Mo2SbP (Pmn21) by SG4 => computed VBM–CBM gap 0.00 eV
Sn2Zn3Te5 (I-4m2, no. 119) by B3PW91 => computed VBM–CBM gap 0.97 eV